DFT results

## TiSeTe in F-43m
HSE06 hybrid DFT results
theoretical band gap: 0.00 eV

## NaIrTe2 in P6_3/mmc, +1.5% equibiaxial strain in (0001)
DFT (PBEsol) results
theoretical band gap: 0.26 eV